Calculated properties

DFT-HSE06 gives Ti2ZnN MAX phase (+2% biaxial strain in the (0001) plane, other dimensions held) a frequency of the lowest Γ-point optical mode (negative values denote imaginary frequencies) of 83.33 cm⁻¹.
DFT-r2SCAN predicts that TaPt in Pmma (remark: without LO-TO splitting) has a top zone-centre optical mode of 176 cm⁻¹.
HISS predicts that FePtRhGe in #216 (remark: doubtful: the run may have ended in a false, metastable or unconverged electronic or spin state) has a frequency of the lowest Γ-point optical mode (negative values denote imaginary frequencies) of -216.3 cm⁻¹.
PET-OMat-S (machine-learned potential) gives ZrTa3Ge2 in #42 an isotropic shear modulus μ (Hill approximation) of 90.62 GPa, a Hill Young's modulus EH of 231.8 GPa, a VRH Poisson's ratio of 0.279, a vL (polycrystal) of 4.923 km/s, a polycrystalline transverse sound velocity of 2.726 km/s and an elastic Debye temperature θD of 347.0 K.
PET-OMAD-S (machine-learned potential) predicts that Zr2InC in R3m has an isotropic shear modulus μ (Hill approximation) of 70.41 GPa, a Hill Young's modulus EH of 174.1 GPa, a C11 of 217.4 GPa, a C12 of 63.16 GPa, a C13 of 56.63 GPa and a C33 of 204.1 GPa.
SCAN+rVV10 gives CdZn2Se3 in P3m1 (at 3 GPa) a cell volume per atom of 23.2 Å^3/atom.
MACE-MPA-0 (machine-learned potential) predicts that Ba2YTaO6 in #12 (remark: without LO-TO splitting) has a top zone-centre optical mode of 770 cm⁻¹.
AM05 predicts that magnetite (Fe3O4) in #227 (remark: doubtful: the run may have ended in a false, metastable or unconverged electronic or spin state) has a largest on-site spin moment of 3.765 μ_B. In experiments on it, the ordered moment is 3.82 μB (for Fe, A site, polarized neutron diffraction).